First-principles data

## TiZrV₂Si₂ (space group I4mm)
N12 results
volume per atom: 15.1 Å³ per atom

## HfTaGaC (space group P3̄m1)
AM05 results
volume per atom: 14.8 Å³ per atom

## TiTaC2 (space group P-3m1)
SevenNet-l3i5 (machine-learned potential) results
volume per atom: 10.7 Å³ per atom

## KMgAgTe2 (space group I-4m2)
r²SCAN results
volume per atom: 31.1 Å³ per atom

## BaRaCaTeO6 (space group F-43m)
r²SCAN results
volume per atom: 15.2 Å³ per atom

## Zn₂SnO₄ (space group Cmmm)
HSE06 results
volume per atom: 11.8 Å³ per atom

## IrCu₂Al (space group F4̄3m)
vdW-DF3-opt1 results
volume per atom: 12.7 Å³ per atom

## NaLaTe2 (space group R-3m)
r²SCAN results
volume per atom: 34.9 Å³ per atom

## Rb₂AgAsF₆ (space group Fm3̄m)
N12 results
volume per atom: 17.3 Å³ per atom

## MgNbGa₂ (space group P4/mmm)
PET-OMAD-S (machine-learned potential) results
volume per atom: 16.2 Å³ per atom

## Ti₂O (space group Pnnm)
HSE12s results
volume per atom: 11.8 Å³ per atom

## Ca2La2Ru (space group P4/mmm)
PBEsol results
volume per atom: 34.0 Å³ per atom